{"formula": "Ba3Cd2Sb4", "sg": "C2/m", "case": "+1% uniaxial strain along [010]", "xc": "GGA-PBE", "total energy per atom referenced to zero strain [meV per atom]": 0.371, "uniaxial tensile stress (negative in compression) [GPa]": 0.373}
{"formula": "LaLuY₂O₆", "sg": "P3m1", "case": "-2.25% biaxial strain in the (0001) plane, other dimensions held", "xc": "rev-vdW-DF2", "remark": "doubtful: it includes the strain energy of another functional's geometry", "total energy per atom referenced to zero strain [meV per atom]": 10.71}
{"formula": "ZrTiSn₂S₈", "sg": "C2/m", "case": "-3.6% biaxial strain in the (001) plane, other dimensions held", "xc": "GGA-PBEsol", "total energy per atom referenced to zero strain [meV per atom]": 22.44, "mean in-plane normal stress in the tension-positive convention [GPa]": -4.568}
{"formula": "2H-CuGaO2", "sg": "P63/mmc", "case": "-1.5% biaxial strain in the (0001) plane", "xc": "PET-MAD-S 1.6 (machine-learned potential)", "total energy per atom referenced to zero strain [meV per atom]": 4.813, "mean in-plane normal stress in the tension-positive convention [GPa]": -4.855}
{"formula": "Li₄H₄SeSO₁₀", "sg": "P1", "case": "-1% uniaxial strain along [100]", "xc": "GGA-PBEsol", "total energy per atom referenced to zero strain [meV per atom]": 0.272, "uniaxial tensile stress (negative in compression) [GPa]": -0.447}
{"formula": "Pt₄S₃Se₃Te₂", "sg": "Pm", "case": "+3% uniaxial strain along [100]", "xc": "vdW-DF-C09", "total energy per atom referenced to zero strain [meV per atom]": 1.758, "uniaxial tensile stress (negative in compression) [GPa]": 0.910}
{"formula": "half-Heusler HfNiSi", "case": "+0.75% uniaxial strain along [001]", "xc": "RPBE", "total energy per atom referenced to zero strain [meV per atom]": 0.600, "uniaxial tensile stress (negative in compression) [GPa]": 1.525}
{"formula": "L10 NiCu", "sg": "P4/mmm", "case": "-0.5% uniaxial strain along [110]", "xc": "MEAM (force field)", "total energy per atom referenced to zero strain [meV per atom]": 0.096, "uniaxial tensile stress (negative in compression) [GPa]": -0.540}
{"formula": "Pb3CdSe4", "sg": "C2/m", "case": "+3% biaxial strain in the (100) plane", "xc": "rSCAN", "total energy per atom referenced to zero strain [meV per atom]": 11.01, "mean in-plane normal stress in the tension-positive convention [GPa]": 2.084}
{"formula": "In₃AlO₆", "sg": "R3", "case": "+2.4% biaxial strain in the (10-10) plane, other dimensions held", "xc": "MACE-MPA-0 (machine-learned potential)", "total energy per atom referenced to zero strain [meV per atom]": 14.62, "mean in-plane normal stress in the tension-positive convention [GPa]": 7.749}
{"formula": "Li₆SiWTe₈", "sg": "P4̄2m", "case": "+1.6% biaxial strain in the (001) plane, other dimensions held", "xc": "r2SCAN+rVV10", "total energy per atom referenced to zero strain [meV per atom]": 1.068, "mean in-plane normal stress in the tension-positive convention [GPa]": 0.303}
{"formula": "PbSnSSe", "sg": "Pmm2", "case": "-2.25% biaxial strain in the (001) plane", "xc": "optB86b-vdW", "total energy per atom referenced to zero strain [meV per atom]": 8.782, "mean in-plane normal stress in the tension-positive convention [GPa]": -2.286}
{"formula": "Zr₅C₂N₃", "sg": "R3̄m", "case": "+3% biaxial strain in the (0001) plane, other dimensions held", "xc": "PET-OMAD-S (machine-learned potential)", "total energy per atom referenced to zero strain [meV per atom]": 34.45, "mean in-plane normal stress in the tension-positive convention [GPa]": 13.95}
{"formula": "TiWO₅", "sg": "Pmn2₁", "case": "+2.4% biaxial strain in the (001) plane, other dimensions held", "xc": "PET-OMAD-S (machine-learned potential)", "total energy per atom referenced to zero strain [meV per atom]": 14.58, "mean in-plane normal stress in the tension-positive convention [GPa]": 6.842}
{"formula": "A-type gadolinium oxide", "case": "+2% biaxial strain in the (0001) plane, other dimensions held", "xc": "rigid-ion Morse (force field)", "total energy per atom referenced to zero strain [meV per atom]": 9.830, "mean in-plane normal stress in the tension-positive convention [GPa]": 5.032}
{"formula": "Al₃V₃N₈", "sg": "P6̄", "case": "+2.25% shear strain between [1-100] and [0001]", "xc": "PET-OMat-S (machine-learned potential)", "total energy per atom referenced to zero strain [meV per atom]": 0.840, "stress in shear [GPa]": 0.957}
{"formula": "CdZnO2", "sg": "P3m1", "case": "-0.5% biaxial strain in the (0001) plane", "xc": "SCAN", "total energy per atom referenced to zero strain [meV per atom]": 0.474, "mean in-plane normal stress in the tension-positive convention [GPa]": -0.895}
{"formula": "MgTe3", "sg": "P-421m", "case": "-3% biaxial strain in the (001) plane, other dimensions held", "xc": "GGA-PBEsol", "total energy per atom referenced to zero strain [meV per atom]": 20.83, "mean in-plane normal stress in the tension-positive convention [GPa]": -3.619}
{"formula": "hexagonal WSi2", "sg": "P6222", "case": "-3% biaxial strain in the (0001) plane", "xc": "MACE-MPA-0+D3(BJ) (machine-learned potential)", "total energy per atom referenced to zero strain [meV per atom]": 48.62, "mean in-plane normal stress in the tension-positive convention [GPa]": -20.50}
{"formula": "BaSrZr₂O₆", "sg": "Amm2", "case": "-1.5% biaxial strain in the (010) plane", "xc": "rigid-ion Morse (force field)", "remark": "doubtful", "total energy per atom referenced to zero strain [meV per atom]": 7.263, "mean in-plane normal stress in the tension-positive convention [GPa]": -5.471}
{"formula": "GaAlP₂", "sg": "R3m", "case": "+2% biaxial strain in the (11-20) plane", "xc": "GFN1-xTB (tight binding)", "total energy per atom referenced to zero strain [meV per atom]": 7.617, "mean in-plane normal stress in the tension-positive convention [GPa]": 2.723}
{"formula": "tellurium (Te)", "sg": "Pm3̄m", "case": "-1.5% biaxial strain in the (110) plane", "xc": "GGA-PBEsol", "remark": "doubtful", "total energy per atom referenced to zero strain [meV per atom]": 4.113}
{"formula": "Sc₂InN₃", "sg": "I4/mmm", "case": "-1.5% biaxial strain in the (001) plane, other dimensions held", "xc": "GGA-PBE", "total energy per atom referenced to zero strain [meV per atom]": 8.294, "mean in-plane normal stress in the tension-positive convention [GPa]": -7.351}
{"formula": "delafossite copper aluminum oxide", "sg": "R3̄m", "case": "-1.2% biaxial strain in the (0001) plane", "xc": "DFT-LDA", "total energy per atom referenced to zero strain [meV per atom]": 3.273, "mean in-plane normal stress in the tension-positive convention [GPa]": -4.660}